{"formula": "the reaction SiICH3* → CH3* + SiI* on Si-terminated PtSi(011) (axes b < a < c)", "xc": "rev-vdW-DF2", "remark": "this method missed its lab check", "intrinsic activation energy of the surface step, from the adsorbed reactant [eV]": 1.15}
{"formula": "breakdown of CHNH2 already adsorbed on N/Ti-terminated TiN(100) into NH2* and CH*", "xc": "rev-vdW-DF2", "remark": "this method missed its lab check", "intrinsic activation energy of the surface step, from the adsorbed reactant [eV]": 0.97}